gallium zinc oxide (amorphous, 2 Ga per 1 Zn), Zn atom (bonded to 4 O; 3.65 Å from the defect) at interstitial H (charge -1; as a hydroxyl; nearest metals Ga at 2.4 Å, Zn at 2.4 Å, Zn at 2.5 Å, Ga at 3.0 Å and Ga at 3.4 Å); r2SCAN meta-GGA (remark: such values missed their lab check; a learned potential made the glass; metals trap two of the electrons; includes a lasting rearrangement of the glass; the sign means little, as η is near 1); ⁶⁷Zn NMR quadrupolar coupling parameter C_Q -4.4 MHz; asymmetry parameter of the nuclear quadrupole interaction 0.94
amorphous InGaZnO4 of low density (5.24 g/cm³), Zn atom (bonded to 5 O; 3.66 Å from the defect) at an O vacancy with one H 2.8 Å away (charge -1; as H on metal; the missing O was bonded to 2 Ga and 2 Zn; the metals nearest to the vacant site are Ga at 1.5 Å, Ga at 1.6 Å, Zn at 2.5 Å, Zn at 2.8 Å and Ga at 3.6 Å); r2SCAN meta-GGA (remark: such values missed their lab check; a learned potential made the glass; metals trap two of the electrons, and in HSE06 such forms are almost never as stable as charge +1); ⁶⁷Zn NMR quadrupolar coupling parameter C_Q 9.5 MHz; asymmetry parameter of the nuclear quadrupole interaction 0.20